According to AM05, a substitutional silver impurity at the iron site (AgFe) (next to 8 Fe) in Fe$_3$Al (triiron aluminide) (space group Fm$\bar{3}$m) (1 of 24 replaced) (remark: doubtful) has a net spin magnetization integrated over the cell of 46.7 μ_B.
According to LDA, a neutral N vacancy (site 3 of 3) in K2FeCuC6N6 (space group P-1) (32-atom cell) has a net spin magnetization integrated over the cell of 1 μ_B and a maximum local spin moment of 0.435 μ_B.
According to optB88-vdW, Te substituting for I (site 2 of 3) in SnI2 (space group C2/m) (1 in 18) (remark: doubtful: the moment doesn't fit the electron count, so bands are partly filled on this k-mesh) has a net spin magnetization integrated over the cell of 0.750 μ_B and a maximum local spin moment of 0.338 μ_B.
At the r²SCAN level, a substitutional hafnium impurity at the scandium site (HfSc) in ScSi$_2$TaO$_8$ (space group I$\bar{4}$) (1 of 4 replaced) shows a net spin magnetization integrated over the cell of 1 μ_B and a maximum local spin moment of 0.139 μ_B.
At the MS0 level, a substitutional tantalum impurity at the gallium site (TaGa) in gallium antimonide-I (Ta doping level: 3.7%) (remark: doubtful: the moment doesn't fit the electron count, so bands are partly filled on this k-mesh) shows a net spin magnetization integrated over the cell of 1.75 μ_B and a maximum local spin moment of 1.026 μ_B.
According to SOGGA, As substituting for Se (5-fold site) in Ba2Se3 (space group I41md) (1 in 18) has a net spin magnetization integrated over the cell of 1 μ_B and a maximum local spin moment of 0.250 μ_B.
According to r²SCAN, the neutral hydrogen interstitial (H$_{i}$) in Mn$_2$Ba$_2$As$_2$O (space group C2/m) (28-site supercell) has a net spin magnetization integrated over the cell of 1 μ_B and a maximum local spin moment of 3.819 μ_B.
According to r²SCAN, the neutral hydrogen interstitial (H$_{i}$) in ordered Ba$_{0.5}$Ca$_{0.5}$RuO$_4$ (space group R$\bar{3}$) (36-site supercell) has a net spin magnetization integrated over the cell of 11 μ_B and a maximum local spin moment of 0.941 μ_B.
According to GGA-PBEsol, a neutral iron antisite on the lanthanum site (FeLa) in SnFeLa$_2$O$_6$ (space group R$\bar{3}$) (40-site supercell) (remark: not the ground state) has a net spin magnetization integrated over the cell of 21 μ_B and a maximum local spin moment of 3.592 μ_B.
At the GAM level, a substitutional bromine impurity at the sulfur site (BrS) (next to 2 Cr and 1 Sb) in CrSbS$_3$ (chromium antimony trisulfide) (space group Pnma) (1 of 24 replaced) (remark: doubtful: the moment doesn't fit the electron count, so bands are partly filled on this k-mesh) shows a net spin magnetization integrated over the cell of 24.78 μ_B and a maximum local spin moment of 3.267 μ_B.
At the r2SCAN+rVV10 level, a neutral missing magnesium atom (VMg) in ordered MgGa$_{1.5}$Al$_{0.5}$O$_4$ (space group C2/m) (28-site supercell) shows a net spin magnetization integrated over the cell of 2 μ_B and a maximum local spin moment of 0.401 μ_B.
At the MS-PBEl level, Ca substituting for Na in NaLaOsH6 (space group F-43m) (1 in 8) (remark: doubtful: the moment doesn't fit the electron count, so bands are partly filled on this k-mesh) shows a net spin magnetization integrated over the cell of 0.778 μ_B and a maximum local spin moment of 0.044 μ_B.